Simulation summary

| Compound | Functional | Calculated bandgap [eV] | lab value |
|---|---|---|---|
| alpha-LiSiON | r2SCAN | 6.16 | - |
| cubic K$_3$Sb | HSE06 | 1.47 | band gap = 1.4 eV (cubic, p-type) |